Task: estimate the DFT-r2SCAN result for YIr₂Si₂ [No. 129].
Answer: total magnetic moment per atom 0.00 μ_B/atom

Q: What does DFT-HSE06 give for Pd₂OCl₂ [No. 141]?
A: The total magnetic moment per atom is 0.00 μ_B/atom.

Q: What does r2SCAN+rVV10 give for NaSr₂Ge₂N₂ [No. 11]?
A: The total magnetic moment per atom is 0.00 μ_B/atom.

Q: What does DFT-r2SCAN give for PaH₂ [No. 139] (remark: the magnetic order is undecided)?
A: The total magnetic moment per atom is 0.13 μ_B/atom.

Q: What does DFT-r2SCAN give for NaZr₂N₃ [No. 12]?
A: The total magnetic moment per atom is 0.00 μ_B/atom.

Q: What does DFT-r2SCAN give for Ba₂MgMoN₄ [No. 82]?
A: The total magnetic moment per atom is 0.00 μ_B/atom.

Q: What does DFT-r2SCAN give for LuMnC₂ [No. 62]?
A: The total magnetic moment per atom is 0.00 μ_B/atom.

Task: estimate the DFT-r2SCAN result for Ac2Mo3Si4 [P21/c].
Answer: total magnetic moment per atom 0.00 μ_B/atom